Within DFT-r2SCAN, neutral V_{Ge} (next to 3 Si and 1 Sn) in SnGe₅Si₈ in Cm, monoclinic (42 atoms per supercell) is found to have an avg. 1NN radial relaxation around the defect (+ outward, − inward) of -0.475 angstrom and a largest host-atom relaxation distance of 1.913 angstrom.

Within DFT-r2SCAN, neutral V_{As} (4-fold site) in ordered BaAg₂Sb₀.₅As₁.₅ in P4̄m2, tetragonal (30 atoms per supercell) is found to have an avg. 1NN radial relaxation around the defect (+ outward, − inward) of 0.102 angstrom and a largest host-atom relaxation distance of 0.151 angstrom.

Within DFT-PBEsol, neutral V_{O} in calcite-type ferric borate in R3̄c, rhombohedral (40 atoms per supercell) is found to have an avg. 1NN radial relaxation around the defect (+ outward, − inward) of 0.839 angstrom and a largest host-atom relaxation distance of 1.077 angstrom.

Within DFT-r2SCAN, a neutral Sn vacancy (next to 3 Ge and 1 Sn) in Sn2Ge5C in Pm (32-atom cell) is found to have an avg. 1NN radial relaxation around the defect (+ outward, − inward) of -0.408 angstrom and a largest host-atom relaxation distance of 0.510 angstrom.

Within DFT-r2SCAN, a neutral Mo-on-W antisite (site 2 of 3) in TaW5Mo6 in Immm (24-atom cell) is found to have an avg. 1NN radial relaxation around the defect (+ outward, − inward) of -0.002 angstrom and a largest host-atom relaxation distance of 0.003 angstrom.

Neutral V_{In} (site 1 of 4) in ordered In₀.₅Ga₀.₃₇₅Al₀.₁₂₅As in Pm, monoclinic (32 atoms per supercell) was studied in DFT-r2SCAN, where its avg. 1NN radial relaxation around the defect (+ outward, − inward) equals -0.327 angstrom and its largest host-atom relaxation distance equals 0.389 angstrom.

Within DFT-HSE06, neutral Cd_{Hg} (next to 1 Se and 3 Te) in Cd₄Hg₂SeTe₅ in P3m1, trigonal (36 atoms per supercell) is found to have an avg. 1NN radial relaxation around the defect (+ outward, − inward) of -0.005 angstrom and a largest host-atom relaxation distance of 0.013 angstrom.

Neutral V_{Cu} in Ag₂CuSn intermetallic in P4/mmm, tetragonal (32 atoms per supercell) was studied in DFT-r2SCAN, where its avg. 1NN radial relaxation around the defect (+ outward, − inward) equals 0.007 angstrom and its largest host-atom relaxation distance equals 0.059 angstrom.